Computed values

- MgBeMn2Te4 (space group R3m): HSE12s (remark: not the ground state) harmonic mean of the directional hole effective masses 0.367 m_e, largest local magnetic moment (spin contribution) 4.740 μB
- TlInCl6 (space group C2): mBEEF (remark: doubtful) harmonic mean of the directional hole effective masses 2.580 m_e
- BaSr2CaS4 (space group Cmmm), -1% biaxial strain in the (001) plane: TPSS harmonic mean of the directional hole effective masses 0.551 m_e
- C7H4BrNS (space group P2_1): r2SCAN+D3(BJ)-ATM (remark: doubtful) harmonic mean of the directional hole effective masses 4.192 m_e
- CsLuO2 (space group R-3m): r²SCAN harmonic mean of the directional hole effective masses 1.151 m_e
- ScPO4 (space group P6222), on the lattice of AlPO4: LAK harmonic mean of the directional hole effective masses 2.801 m_e
- NaBrF6 (space group R-3m): PBEsol harmonic mean of the directional hole effective masses 4.056 m_e
- Pb5Se4Te (space group I4/m): r²SCAN harmonic mean of the directional hole effective masses 0.140 m_e, arithmetic mean of the Voigt and Reuss shear moduli 27.28 GPa, Hill Young's modulus EH 69.04 GPa, C11 110.7 GPa, C12 26.20 GPa
- Mg2SeS (space group P-4m2), -1% uniaxial strain along [100]: LDA (remark: doubtful) harmonic mean of the directional hole effective masses 0.609 m_e
- chalcopyrite-type ZGP, -1.5% biaxial strain in the (110) plane, other dimensions held: GAM harmonic mean of the directional hole effective masses 0.269 m_e, E(ε) − E(0) 5.962 meV atom⁻¹, mean in-plane normal stress in the tension-positive convention -3.044 GPa; vs measured: unstrained ZnGeP2 (chalcopyrite, I-42d): hole mass 0.5 m_e
- Cs2InH5 (space group P4/mmm): r²SCAN harmonic mean of the directional hole effective masses 0.808 m_e, arithmetic mean of the Voigt and Reuss shear moduli 11.84 GPa, Hill Young's modulus EH 28.69 GPa, C11 33.65 GPa, C12 0.43 GPa
- C16H12N2O8PtS4 (space group P-1): TM (remark: doubtful) harmonic mean of the directional hole effective masses 8.940 m_e
- MgAlInPbO6 (space group R3): HSE06 (remark: doubtful) harmonic mean of the directional hole effective masses 3.455 m_e
- Pb2SnS3 (space group Amm2), -1.5% uniaxial strain along [001]: rev-vdW-DF2 (remark: doubtful) harmonic mean of the directional hole effective masses 0.317 m_e
- TaNbN2 (space group Imm2), -3% biaxial strain in the (001) plane, other dimensions held: vdW-DF2 (remark: doubtful) harmonic mean of the directional hole effective masses 0.832 m_e
- LuSc2InN4 (space group P2/m): WC harmonic mean of the directional hole effective masses 0.351 m_e
- C18H12N4 (space group P-1), at 1 GPa: rVV10 (remark: doubtful) harmonic mean of the directional hole effective masses 0.607 m_e
- GaNBr (space group C2/m): MVS harmonic mean of the directional hole effective masses 0.632 m_e
- BaSrCu2S2F2 (space group P4mm): vdW-DF2 harmonic mean of the directional hole effective masses 1.135 m_e
- Sb2TeO6 (space group Cmce): PBEsol harmonic mean of the directional hole effective masses 1.509 m_e, median optical transition energy 5.975 eV
- Cd3STe2 (space group Imm2): LDA harmonic mean of the directional hole effective masses 0.135 m_e
- MnC18N5H16O4 (space group P-1), +1.5% uniaxial strain along [001]: rVV10 (remark: doubtful: the cell isn't fully relaxed) harmonic mean of the directional hole effective masses 1.355 m_e, largest local magnetic moment (spin contribution) 3.199 μB, E(ε) − E(0) 0.274 meV atom⁻¹, stress along the uniaxial loading direction (positive for tension) 0.581 GPa
- SnGeSe2 (space group Pmn2_1), +0.5% uniaxial strain along [100]: rev-vdW-DF2 harmonic mean of the directional hole effective masses 0.224 m_e, E(ε) − E(0) 0.088 meV atom⁻¹, stress along the uniaxial loading direction (positive for tension) 0.243 GPa
- CdIn2SiO6 (space group R3), +3% uniaxial strain along [0001]: r²SCAN (remark: doubtful) harmonic mean of the directional hole effective masses 2.375 m_e
- Na2PbHfSe4 (space group P2/m): PBEsol harmonic mean of the directional hole effective masses 0.371 m_e, arithmetic mean of the Voigt and Reuss shear moduli 23.98 GPa, Hill Young's modulus EH 59.93 GPa, Hill-averaged Poisson ratio 0.250, polycrystalline longitudinal elastic wave velocity vl 3.397 km/s
- InGaP2 (space group P3m1), +1.5% biaxial strain in the (0001) plane, other dimensions held: AM05 harmonic mean of the directional hole effective masses 0.164 m_e
- ZnSnSSe (space group P6_3mc): vdW-DF-cx harmonic mean of the directional hole effective masses 0.555 m_e
- HfTiSnS6 (space group P3m1): r2SCAN+rVV10 harmonic mean of the directional hole effective masses 0.933 m_e
- Pb6STe5 (space group C2/m), +2% biaxial strain in the (010) plane, other dimensions held: GLLB-SC harmonic mean of the directional hole effective masses 0.197 m_e
- C5H5NO3S (space group P21/c), at 1.5 GPa: rVV10 (remark: doubtful) harmonic mean of the directional hole effective masses 8.138 m_e
- NaLi3Nb4O12 (space group Im-3m): HSE06 (remark: doubtful) harmonic mean of the directional hole effective masses 1.495 m_e
- C7H5ClO2 (space group P2_1): rVV10 (remark: doubtful: the cell isn't fully relaxed) harmonic mean of the directional hole effective masses 2.700 m_e